Ta(NMe2)5 adsorbed on clean Pt(111), associative (non-dissociative) adsorption at 0.94 nm⁻² | r²SCAN+rVV10 (remark: partly dissociated, with a bond stretched by over 18%) | shortest adsorbate–surface Ta–Pt distance 2.67 angstrom | shortest adsorbate–surface N–Pt distance 2.11 angstrom | largest adsorption-induced change in Ta-N bond length 0.429 angstrom | largest adsorption-induced change in C-N bond length 0.032 angstrom | largest adsorption-induced change in C-H bond length -0.017 angstrom